DFT results

COH adsorbate on Ni(111) by rev-vdW-DF2 => shortest adsorbate-to-substrate C–Ni bond distance 1.84 Å, r(C–O) within the adsorbate 1.33 Å, r(O–H) within the adsorbate 0.98 Å
gas-phase dissociation SiH3(OtBu) → SiH2(OtBu) + H by ωB97M-V//ωB97X-D3(BJ) (remark: not checked against measurements) => BDE at 0 K 3.94 eV
a 4-atom Ni cluster on a free monolayer of MoS2, with one top S in 16 missing, unreacted with the surface by HSE06+D3(BJ)//r2SCAN+rVV10 (remark: the same calculation in r2SCAN+rVV10 missed its lab check) => energy of the heaped or upright form less the flat-lying form -0.92 eV
a-InGaZnO4 (cooling rate 270 K/ps), metal with the most spin at an O vacancy (charge +1) by r²SCAN (remark: not checked against measurements; a learned potential made the glass; this method's Ga and In couplings were 30 to 70% too small in two measured radicals; the isotropic part lacks core polarization; such forms are almost never the stable ones; some sites may ionize in a larger cell; some sites aren't minima in HSE06; some sites ionize in HSE06) => isotropic ⁶⁹Ga hyperfine coupling (mean over 12 sites where that is Ga) 1565 MHz, isotropic ⁶⁹Ga hyperfine coupling (lowest of 12 sites where that is Ga) 909 MHz, isotropic ⁶⁹Ga hyperfine coupling (highest of 12 sites where that is Ga) 2917 MHz, scatter (1σ) of the isotropic ⁶⁹Ga hyperfine coupling (over 12 sites where that is Ga) 616 MHz
4H-SiC(0001) surface with each outermost Si atom capped by a single H, reaction Si-H* + MoOCl4 → Si-MoOCl3* + HCl, 0.98 nm² cell, gas at 10 Pa by transition-state theory on optB88-vdW//r2SCAN+rVV10 (remark: r2SCAN+rVV10 missed its lab check on sticking probabilities; a lower path may exist; a spin crossing wasn't calculated; a structure isn't fully relaxed; an electron probably moves on adsorption; on the hexagonally stacked one of this polytype's two terraces; the product isn't quite the equation's; with estimated vibrations) => log10 of the site-normalized net reaction rate in s⁻¹ at 150 °C, with competing channels neglected -25.6, log10 of the site-normalized net reaction rate in s⁻¹ at 250 °C, with competing channels neglected -20.9, log10 of the site-normalized net reaction rate in s⁻¹ at 350 °C, with competing channels neglected -17.7, log10 of the site-normalized net reaction rate in s⁻¹ at 450 °C, with competing channels neglected -15.3
adsorbed Rh atom on fcc-Rh(111), ideal cut by RPBE (remark: not checked against measurements) => formation energy relative to the bulk 1.29 eV
gas-phase reaction MoO(OiPr)4 → MoO(OH)(OiPr)3 + propene by ωB97M-V//PBE0-D3(BJ) (remark: not checked against measurements) => molar enthalpy of reaction, Δ_rH_m, at 298 K 74.3 kJ/mol, Gibbs free energy change of the reaction at 298 K and 1 bar 17 kJ/mol, Gibbs free energy change of the reaction at 500 K and 1 bar -25 kJ/mol, Gibbs free energy change of the reaction at 700 K and 1 bar -66 kJ/mol
W (110), bare, reaction MoCl5 → MoCl4* + Cl* at a full inhibitor layer of trimethoxy(phenyl)silane (bound by SiPh(OMe)3 → SiC9H13O3* + ½ H2; 1.3 per nm²), less one molecule per cell,, 1.48 nm² cell by r2SCAN+rVV10 (remark: not checked against measurements; other bonds change too) => reaction energy from the separated reactants to the adsorbed products -6.88 eV
gas-phase reaction CoBr2 + H2 → CoHBr + HBr by ωB97M-V//PBE0-D3(BJ) in PySCF (remark: not checked against measurements) => molar enthalpy of reaction, Δ_rH_m, at 298 K 152.5 kJ/mol
one tungsten atom incorporated on the aluminum sublattice of RhAl at 4.3 Å below the Al/Rh-terminated (110) face by rev-vdW-DF2 (remark: this method missed its lab check on pure metals) => W_Al defect formation energy with chemical potentials from solid W and solid Al 3.32 eV
isolated neutral N–Cs atom pair, lowest electronic state found, head-on collision, by centre-of-mass energy by scalar-relativistic PBE0 (remark: not checked against measurements) => internuclear separation at closest approach for E = 1000 eV 0.460 Å, internuclear separation at closest approach for E = 3000 eV 0.2952 Å
diamond cubic Si [No. 227], In substitutional (In(Si)), in its lowest form at each charge by HSE => principal value of the isotropic elastic dipole tensor, P, for q = -1 and EF = E_VBM (positive = expansive) 7.1 eV
V_O near the SiO2/GaN interface on the polar faces of GaN, 3.0 Å into the amorphous SiO2 from interface 1, the Ga face, (0001), of GaN against SiO2, total charge 0, reaction: Si-Si + H2 → Si-H + H-Si by HISS (remark: one path at one site in one model; may include a change elsewhere in the stack; not checked against measurements) => activation energy of the forward reaction 2.87 eV, back-reaction barrier, Eb,rev 3.08 eV, energy difference between final and initial states, E_f − Ei -0.21 eV
dissociative electron attachment to gas-phase SbF2Cl yielding SbF2⁻ + Cl by B2GP-PLYP-D3(BJ)//ωB97X-D3(BJ) (remark: not checked against measurements) => 0 K thermochemical limit for the reaction 2.23 eV
Ru [P63/mmc], Ru vacancy at the basal ⟨a⟩ edge dislocation, Burgers vector 1/3⟨11-20⟩, line along ⟨1-100⟩, glide plane (0001), one defect per 9.3 Å of line by r2SCAN on PBEsol geometries (remark: this method missed its lab check in other metals) => segregation energy to the dislocation, sign chosen so that positive means attraction 2.06 eV
unmodified TiN (100) surface, ordered monolayer of the thiol C12H26S (R-SH → RS* + ½ H2, R = dodecyl), 3.74 molecules per nm², 1 per cell by rev-vdW-DF2 => count of tail torsion angles in the gauche state 0 per cell, avg. no. of bonds to substrate 2 per molecule, average S–Ti bond length (molecule–surface) 2.63 Å
a Si dangling bond (backed by three Si) with added Cl near the interface of Al2O3 on Si(001), 0.9 Å into the Si from interface 1, the upper (001) face of Si against Al2O3 by HSE (remark: one site in one model) => net spin polarization N↑ − N↓ in charge state -1 1 μ_B, shortest bond length of the Cl atom, to Si, charge state -1 2.139 Å, IAO charge of the Cl atom, charge state -1 -0.26 e, maximum on-site spin moment from Hirshfeld partitioning, on Si, charge state -1 0.12 μ_B
Mo(PF3)6 on the Si-precovered (15.7 atoms nm⁻²), Si-terminated tetragonal MoSi2(112) surface, 1.65 nm² cell by RPBE//rev-vdW-DF2 (remark: the same calculation in rev-vdW-DF2 missed its lab check on clean surfaces; the surface itself rearranges; the layer rearranges into a lower form than its reference; the search may have missed a lower arrangement of the layer; the layer is metastable) => E_ads (negative if bound) -0.24 eV, ΔE_ads relative to the clean surface (positive = weaker adsorption) -0.58 eV
monoclinic HfO2 [No. 14], As atom occupying a Hf lattice site (As(Hf)), net spin 1 μB at charge -4 and 0 μB at charge -5 by HSE (remark: it has rearranged away from the named sites; one charge is never the lowest (negative U); such barriers missed their lab check, and real ones can be far lower) => classical barrier to electron trapping by the defect in charge state -4, from configuration-coordinate curves 0.02 eV, activation barrier for capture of an electron at charge -4, Marcus model 0.02 eV
La-doped InGaZnO4 (R3m, 25% of Zn sites substituted, 3.1×10²¹ cm⁻³), crystal with Ga and Zn in separate layers, periodic array of neutral dopants, at the undoped r2SCAN lattice, no spin-orbit coupling by HSE06 on r2SCAN geometries (remark: not checked against measurements) => doping-induced conduction band edge shift (aligned at the host cores) -0.234 eV, band-unfolding weight of the CBM state 88 %, lanthanum character of the conduction band edge 2.3 %
dissociation of adsorbed Ti(CH3)Cl2 into Ti(CH3)Cl* and Cl* on Si-terminated C54 TiSi2(111) by harmonic transition-state theory on rev-vdW-DF2 (remark: this method missed its lab check on barriers; a pose that displaces a surface atom is lower) => log10 k_fwd (s⁻¹) at 200 °C 9.8, log10 k_fwd (s⁻¹) at 300 °C 10.4, log10 k_fwd (s⁻¹) at 400 °C 10.8
reaction 2 NiCp2(g) + Si2H6(g) → Ni2Si(s) + cyclo[CH(SiH3)CHCHCHCH](g) + 3 CpH(g) by rev-vdW-DF2 (remark: this method missed its lab check, putting depositions too far uphill) => ΔE_rxn (electronic) -3.77 eV, Gibbs free energy of reaction at 200 °C and 1 bar partial pressure of each gas -4.25 eV, Gibbs free energy of reaction at 300 °C and 1 bar partial pressure of each gas -4.38 eV, Gibbs free energy of reaction at 400 °C and 1 bar partial pressure of each gas -4.50 eV
adlayer of PtCp on Si-terminated PtSi(011) (axes b < a < c), 1.58 nm² cell by RPBE//rev-vdW-DF2 (remark: not checked against measurements) => E_f per adsorbate at 0.6 nm⁻² (average, referenced to Pt(s), CH4(g) and H2(g)) 5.93 eV, E_f per adsorbate at 1.9 nm⁻² (average, referenced to Pt(s), CH4(g) and H2(g)) 6.20 eV, E_f per adsorbate at 2.5 nm⁻² (average, referenced to Pt(s), CH4(g) and H2(g)) 6.26 eV, E_f per adsorbate at 3.2 nm⁻² (average, referenced to Pt(s), CH4(g) and H2(g)) 6.31 eV, E_f per adsorbate at 5.1 nm⁻² (average, referenced to Pt(s), CH4(g) and H2(g)) 7.07 eV
the product complex of the gas-phase reaction SiCl3(CH2CH2CH3) + Si(OH)(NH2)3 → Si(NH2)3(OSiCl2(CH2CH2CH3)) + HCl, singlet; second reactant: a molecular model of a silanol on nitride; surface modeled: silicon nitride by ωB97X-D3(BJ) => Si-Cl internuclear distance for the bond broken in going from reactants to products 4.50 Å, Mayer bond order (MBO) of the Si–Cl bond cleaved during the reaction 0.00, H-O internuclear distance for the bond broken in going from reactants to products 3.28 Å, Mayer bond order (MBO) of the H–O bond cleaved during the reaction 0.00, d(Si–O) for the bond formed by the reaction 1.61 Å, Si-O Mayer bond order (bond formed by the reaction) 1.23